Calculated properties

Within r²SCAN + spin-orbit coupling, electrons in the conduction band of orthorhombic C4N4PtRb2 (Imma, no. 74) is found to have a Seebeck coefficient at 600 K (doping 1e+18 per cm³) of -600 μV/K, a Seebeck coefficient at 600 K (doping 1e+19 per cm³) of -403 μV/K, a Seebeck coefficient at 600 K (doping 1e+20 per cm³) of -218 μV/K and a Seebeck coefficient at 600 K (doping 1e+21 per cm³) of -55 μV/K.
Within r²SCAN + spin-orbit coupling, electrons in the conduction band of monoclinic NbO4Y (P2/c, no. 13) is found to have a Seebeck coefficient at 600 K (doping 1e+18 per cm³) of -746 μV/K, a Seebeck coefficient at 600 K (doping 1e+19 per cm³) of -547 μV/K, a Seebeck coefficient at 600 K (doping 1e+20 per cm³) of -350 μV/K and a Seebeck coefficient at 600 K (doping 1e+21 per cm³) of -165 μV/K.